At the rev-vdW-DF2 level, the L12 Al3Sc(111) / one sheet of h-BN / L12 Al3Sc(111) junction (listed from the bottom up, matched at 3:16:3 surface cells, each crystal's close-packed rows turned from the last one's by 30° then 30°, the two leads aligned, taking the sheet's zigzag rows) (remark: the same calculation in r2SCAN missed its lab check; an idealized interface) shows a work of adhesion (between the h-BN and the upper Al3Sc) of 0.34 J/m².
According to PBEsol, the Al-terminated θ-CuAl2(110) / 7 atomic planes of N-terminated rock-salt TaN(111) / Al-terminated θ-CuAl2(110) junction (bottom/middle/top, surface cell ratio 3:7:3, ε_max = 2.1%, in-plane rotation of close-packed rows between adjacent crystals 17° (lower interface), 17° (upper interface)) (remark: the same calculation in r2SCAN missed its lab check; an idealized interface; a layer is distorted or partly rebuilt; this functional has a lower form; counted to the lower form of the bare face) has a W_ad of the TaN on the lower CuAl2 of 0.91 J/m² and an adhesion work between TaN and the top CuAl2 of 0.87 J/m².